Calculated properties

According to r2SCAN, the 54 Zn atoms in non-crystalline In-Zn oxide of metal composition In:Zn = 1:3 (quenched sample no. 5, free of defects) (remark: not checked against measurements; a learned potential made the glass) has a mean initial-state Zn 1s binding-energy shift (of the 49 bonded to 4 O, relative to the mean of all) of 0.02 eV and a mean initial-state Zn 1s binding-energy shift (of the 4 bonded to 5 O, relative to the mean of all) of -0.15 eV.